compound, space group, case, theory, remark, result
W₃NbS₄Se₄, P3m1, -, PBE+D3(BJ), -, formation energy from the elements -0.80 eV/atom
Mg₂ScTa, Pmm2, -, LDA, -, "near-Fermi-level density of states (DOS, window half-width ≈ 0.2 eV) 0.891 states/eV per atom"
HfTaN2, P4/mmm, -, r2SCAN, -, "near-Fermi-level density of states (DOS, window half-width ≈ 0.2 eV) 0.377 states/eV per atom; mean carrier speed at the Fermi energy 9.754 10⁵ m/s"
MnP-type PdSn, -, -, r2SCAN, -, "near-Fermi-level density of states (DOS, window half-width ≈ 0.2 eV) 0.226 states/eV per atom"
Ca₂OF₂, Cmmm, -, r2SCAN, -, cell parameter a 3.549 Å; length of lattice vector b 13.36 Å; length of lattice vector c 3.030 Å; ρ 3.102 g/cc; average nearest-neighbour interatomic distance 2.303 Å; d_min(Ca–first shell) 2.210 Å
CdAs, Pbca, +1.6% biaxial strain in the (001) plane, PBEsol, -, first-shell Cd bond distance (max.) 3.060 Å; strain perpendicular to the (001) plane -1.466 %
YGaAlN₃, Cm, +1.5% uniaxial strain along [100], PBE, -, cell parameter a 5.944 Å; length of lattice vector b 10.19 Å; length of lattice vector c 5.207 Å; ρ 4.793 g/cc; average nearest-neighbour interatomic distance 1.984 Å; d_min(Ga–first shell) 1.952 Å
In₃AlN₄, R3m, -, PBEsol, -, Voigt–Reuss–Hill shear modulus 59.97 GPa; polycrystalline Young's modulus (Hill) 158.4 GPa; C11 240.6 GPa; C12 101.4 GPa; C13 87.99 GPa; C33 292.9 GPa
OsFeSb3As, Pm, -, PBE, doubtful: it includes the strain energy of another functional's geometry, formation energy from the elements -0.03 eV/atom
AgCuAs₂S₂, Pmc2₁, +1.6% uniaxial strain along [100], PET-OMAD-S (machine-learned potential), -, average volume per atom 20.9 A^3/atom
rock-salt KF, -, -, rSCAN, -, conduction-band effective mass 0.54 m₀
akimotoite (MgSiO₃), R-3, -3% biaxial strain in the (0001) plane, PBEsol, doubtful, directionally averaged hole effective mass (harmonic mean) 2.726 m₀
KLiTaNbO₆, R3, -, PBE, doubtful, directionally averaged hole effective mass (harmonic mean) 2.139 m₀
TiBiFe2O6, R3, "+3% biaxial strain in the (0001) plane, other dimensions held", PBEsol, "doubtful: the average over energy may be far from the value at the Fermi level itself, and can even change the other way", "near-Fermi-level density of states (DOS, window half-width ≈ 0.2 eV) 0.790 states/eV per atom"
LaCrO₃, Pm-3m, on the lattice of LaVO3, PBEsol, -, magnetic moment per atom 0.60 μB/atom
Zr₂TaNb₂N₅, R3m, -, PBEsol, -, formation energy from the elements -1.50 eV/atom